According to AM05, tetragonal Ag₆SiSO₈ (I4₁/amd) (remark: doubtful: it includes the strain energy of another functional's geometry) has a heat of formation of -0.87 eV/atom.